| formula | space group | system | functional | remark | defect formation energy [eV] |
|---|---|---|---|---|---|
| 3R-tungsten disulfide | #160 | neutral sulfur interstitial (S(i)), supercell size: 36 atoms, chemical potential limit: W-rich | r2SCAN+rVV10 | doubtful: it includes the strain energy of another functional's geometry | 6.23 |